Simulation summary

hydroxylated monoclinic HfO2(-111) slab carrying 2.3 terminal OH groups, 2.3 bridging OH groups and 2.3 H2O molecules per square nanometer of surface, surface O atom (bonded to H and Hf, and to Zr of the adsorbate; 0.1 Å below the adsorbate-free surface's top heavy atom; one of 2 alike) beside the adsorbed product of the step O-H* + ZrCp(NMe2)3 → O-Zr(C5H5)(NMe2)2* + HNMe2, adsorbed at an areal density of 0.76/nm² | r2SCAN+rVV10 (remark: the product may have lower forms) | bonded O–H distance 0.97 Å | bonded O–Hf distance 2.15 Å | O–Zr bond length to the adsorbate 2.17 Å
α-cristobalite SiO2(101) with a single-silanol surface concentration of 4.9 × 10¹⁴ cm⁻², reaction O-H* + SiF4 → O-SiF3* + HF (first ligand exchange), 1.63 nm² supercell | r2SCAN+rVV10 (remark: not checked against measurements) | reactant adsorption energy (negative if bound) -0.35 eV | E_rxn (non-interacting reactants to non-interacting products) 0.10 eV | energy of reaction ΔEr at the most favourable site studied (reactants and products both separated) 0.03 eV | reaction energy ΔEr before product desorption, referenced to the separated reactants -0.33 eV | desorption energy E_des of the gaseous product 0.43 eV